* methylated amorphous SiO$_2$ as a model for SiOCH, with 2.8 Si–CH$_3$ nm⁻² and 1.4 OH nm⁻², reaction AcOH → OAc* + H* (by O-H scission, opening one of the surface's Si-O bonds; AcOH = acetic acid), supercell area 1.45 nm², p$_{gas}$ = 10 Pa: transition-state theory on HSE06-D3(BJ)//r²SCAN+rVV10 (remark: r2SCAN+rVV10 missed its lab check on sticking probabilities; a lower, reacted state exists; one patch of a glass that a learned potential made; the slab may have a lower form; with estimated vibrations) log10 of the surface reaction rate constant relative to the adsorbed state, k in s⁻¹, T = 250 °C -3.2
* amorphous ternary oxide containing indium and gallium in a mole ratio of 1 to 1, O atom (bonded to 3 In and 1 Ga; 3.12 Å from the defect) at interstitial H (charge -1; as a hydroxyl; nearest metals In at 2.4 Å, In at 2.5 Å, Ga at 2.8 Å, In at 2.9 Å and In at 3.0 Å): HSE06 on r²SCAN geometries (remark: such values missed their lab check; a learned potential made the glass; it may ionize in a larger cell; metals trap two of the electrons, and in HSE06 such forms are almost never as stable as charge +1; includes a lasting rearrangement of the glass) electric quadrupole coupling constant C_Q of the O-17 nucleus 2.44 MHz
* interstitial N$_2$ molecule in a-InGaZnO of composition In:Ga:Zn = 1:1:4, 0 charge state, N$_2$ molecule, neither N coordinated to a metal cation: r2SCAN (remark: a learned potential made the glass) r(N–N) 1.097 Å, harmonic wavenumber of the highest localised defect vibration (host immobilised) 2349 cm⁻¹, mean QTAIM charge of those N atoms -0.06 e
* pristine W(110), ordered monolayer of the amine C18H39N (R-NH2 → RNH2*, R = octadecyl), 1-molecule cell, 3.54 molecules/nm²: r²SCAN+rVV10 on rev-vdW-DF2 geometries (remark: not checked against measurements) energy change per molecule on reaction of the gas with the uncoated surface (negative if energy is released) -2.82 eV, bare-substrate work function 5.02 eV
* the gas-phase reaction Si(tBu)Cl3 → SiCl3 + tBu: ωB97M(2)//PBE0-D3(BJ) bond dissociation enthalpy (BDE) at 298 K 370.2 kJ/mol
* substitutional W at a site 4.1 Å below the Cu(111) surface: BEEF-vdW on rescaled rev-vdW-DF2 geometries (remark: the same calculation in rev-vdW-DF2 missed its lab check on pure metals) reaction energy ΔE for host + W(s) → W-substituted host + Cu(s) 2.24 eV
* beta-silicon nitride, Se$_{\mathrm{N}}$ defect, N site at Wyckoff 2c (3-fold axis), q = +1, without phonon–carrier scattering, defect density 1e20 cm⁻³: HSE06 (partly with r²SCAN force constants) + T-matrix and Boltzmann transport (remark: the same calculation in r2SCAN missed its lab check on dopants that give free carriers; this method makes the pure crystal's conductivity far too high) average phonon-defect scattering rate at 2 THz due to the mass difference only 0.84 ns⁻¹, average phonon-defect scattering rate at 3 THz due to the mass difference only 7.3 ns⁻¹, average phonon-defect scattering rate at 4 THz due to the mass difference only 29 ns⁻¹, average phonon-defect scattering rate at 6 THz due to the mass difference only 130 ns⁻¹, average phonon-defect scattering rate at 8 THz due to the mass difference only 73 ns⁻¹, average phonon-defect scattering rate at 12 THz due to the mass difference only 48 ns⁻¹
* rutile-structured TiO$_2$, (100) film strained 25% of the way to the lattice of SnO2, space group Pnn2: LDA (remark: not checked against measurements) calculated VBM–CBM gap 1.83 eV
* SiF on the Si-terminated (111) surface of C54-phase TiSi$_2$: RPBE//rev-vdW-DF2 (remark: the same calculation in rev-vdW-DF2 missed its lab check) formation energy relative to HF(g), SiH$_4$(g) and H$_2$(g) -0.70 eV
* monoclinic hafnia, Sr$_{\mathrm{Hf}}$ defect, total spin moment of 1 μB in the +1 charge state and 0 μB in the 0 charge state, with a metastable structure in the 0 charge state: HSE06 (remark: such barriers missed their lab check, and real ones can be far lower) classical electron-capture energy barrier from the crossing of the configuration-coordinate curves, initial charge +1 1.63 eV
* AlH(Me-amd) fragment at the Al/Ir-terminated IrAl (110) surface, Me-amd: N,N'-dimethylacetamidinate: rev-vdW-DF2 (remark: this method missed its lab check; a bond is so stretched that an adsorbate may be little more than its pieces) E$_{form}$ using solid Al and CH$_4$, NH$_3$ and H$_2$ gases as references 0.67 eV
* TiN(111), with a full layer of O in the places of the next N, and H on one O in three, Cl atom (bonded to Ti of the surface; accepting an H bond from O; one of 2 alike) of reacted Cl2 (split into 2 × Cl (on Ti)), coverage 1.08 per nm²: PBEsol ΔSCF on r²SCAN+rVV10 geometries (remark: its lab check passed, but had no case like this; an idealized termination; other products may be lower) Cl 2p3/2 core-electron binding energy (CEBE) from E$_F$ on a scale anchored to one measured line 198.53 eV